Calculated properties

gaseous SnF4, name: tin tetrafluoride / PBE0-D3(BJ)//ωB97X-D3(BJ) (remark: not checked against measurements) / first vertical ionization energy: 14.77 eV / adiabatic ionization energy (AIE): 13.84 eV / electron affinity at the fixed neutral geometry: 1.58 eV / EA (adiabatic): 2.49 eV / anion vertical detachment energy: 3.98 eV